Calculated properties

Formula, Space group, System, Theory, Remark, net magnetic moment μ [μB/atom]
Nb-Rh-Co compound NbRhCo4, F-43m, -, LDA, -, 0.61
Zr-Co compound Zr2Co, I4/mmm, -, PBEsol, -, 0.15
RhCu2, P-62m, -, r2SCAN+rVV10, -, 0.17
AuNiIn, F-43m, on the lattice of AuAgIn, WC, -, 0.00
yttrium molybdenum oxide (YMoO3), Pnma, -, LDA, not the ground state, 0.20
TiNb2Mn3, P4/mmm, -1% uniaxial strain along [100], r2SCAN-L, -, 0.06
Mn-Co-Al compound MnCoAl4, P4/mmm, -, r²SCAN, -, 0.25
In-Nb-Cu compound InNbCu4, F-43m, -, r²SCAN, doubtful, 0.31
Pd-Ni compound Pd4Ni, Immm, -, PBEsol+SOC, -, 0.44
CsCl-type MnPd, -, -, SCAN, not the ground state, 2.27
Sr2MnO3, Immm, -, LDA, -, 0.57
As2Cr3O2Sr2, I-4m2, at 12 gigapascals, HISS, -, 0.33